Simulation summary

HgZn2S2Te in P3m1, neutral S-on-Te antisite, 24-atom cell, from the pure elements / PBEsol / formation enthalpy -0.82 eV
Fe4Pt4Ni5 in P-1, neutral Ni-on-Fe antisite, 26-atom cell, from the pure elements / HSE06 (remark: doubtful: it includes the strain energy of another functional's geometry) / formation enthalpy 0.46 eV